a collision-limit estimate on CCSD(T)//PBE0-D3(BJ) gives the gas-phase reaction Ag(thd) → Ag + thd (thd: 2,2,6,6-tetramethyl-3,5-heptanedionato) (remark: not checked against measurements) a common logarithm of an upper bound on the high-pressure-limit rate constant in s⁻¹ at 200 °C of -8.8, a common logarithm of an upper bound on the high-pressure-limit rate constant in s⁻¹ at 300 °C of -4.1 and a common logarithm of an upper bound on the high-pressure-limit rate constant in s⁻¹ at 400 °C of -0.8. RPBE//rev-vdW-DF2 predicts that the reaction C2* → 2 C* on Si-terminated MnP-type RhSi(011) (axes b < a < c) (remark: the surface itself rearranges) has an activation energy (Ea) relative to the adsorbed reactant state of 2.70 eV. RPBE ΔSCF on r²SCAN+rVV10 geometries predicts that a surface Si atom (bonded to 4 Ni and Si, and to Cl of the adsorbate; level with the adsorbate-free surface's top heavy atom) beside intact adsorbed BCl3 on bare NiSi(010), in the setting Pnma, whose b is the shortest axis (coverage 0.89 per nm²) (remark: its lab check passed, but had no case like this; the thin slab distorts; the surface is metastable, as it has a lower form; at best metastable, as a reacted form is lower) has a Si 2p3/2 BE (vs. EF, one-point calibration to experiment) of 99.94 eV and a XPS chemical shift of Si 2p3/2 from the substrate component of 0.26 eV. DFT-PBEsol gives Al_3 cluster on the clean Ti-terminated TiN(111) surface (most stable flat-lying geometry) (remark: the slab's magnetism may be an artefact) a minimum intra-cluster Al-Al bond length of 2.66 angstrom, a shortest adsorbate–Ti(surface) distance of 2.68 angstrom, a net atomic charge summed over the cluster, Bader method of -1.26 e, a cluster-projected net spin moment, Hirshfeld scheme of 0.0 μB and an adhesion energy relative to the free cluster frozen in its supported geometry (positive = bound) of 8.57 eV. DFT (r2SCAN) gives a Cd(Ti) center in C54-TiSi2 (remark: not checked against measurements) a minimum principal component of the elastic dipole tensor (positive = expansive) of 4.5 eV, a P2, elastic dipole tensor eigenvalue with P1 ≤ P2 ≤ P3 (positive for expansion) of 9.6 eV and a maximum eigenvalue of the elastic dipole tensor Pij (positive = expansive) of 11.1 eV. rev-vdW-DF2 predicts that the reaction Rh(cyclo[CCHCHCHCH])(CO)2* → Rh(CO)2* + cyclo[CCHCHCHCH]* on Al/Rh-terminated RhAl(110) (remark: the barrier may be too low, as DFT didn't follow the whole path) has a Rh–C distance in the transition state, breaking bond of 3.01 angstrom, a magnitude of the TS imaginary frequency with the slab atoms held fixed of 97 1/cm, a net atomic Bader charges summed over the adsorbate in the transition state of -1.74 e and a ZPE correction to Ea,fwd of -0.02 eV. DFT (r2SCAN) gives vanadium diffusing interstitially in wurtzite AlN (space group P63mc) (path: the lowest for long-range travel within one plane, charge +2) (remark: depends on the cell's size; a rival form or path lies close; the supercell may bias an open shell's anisotropy; not checked against measurements) a lowest principal component of the activation elastic dipole tensor, transition state minus the orientation average of the ground state (positive if the crystal expands) of -1.3 eV, an intermediate principal value of the saddle-point elastic dipole tensor relative to the orientation-averaged ground state (positive = expansive) of 0.7 eV and a largest principal value of the saddle-point elastic dipole tensor relative to the orientationally averaged ground-state dipole tensor (positive for lattice expansion) of 17.9 eV. DFT (r2SCAN) gives the Σ53 (950)[001] symmetric tilt grain boundary in fcc Cu a minimum Cu-Cu distance of 2.27 angstrom.